DFT results

LaGaSb2 (C2221), (041) surface
functional: r²SCAN+rVV10
E_vac − E_F: 3.8 eV

FeIr₈ (I4/mmm, no. 139), (301) face
functional: r2SCAN
E_vac − E_F: 5.5 eV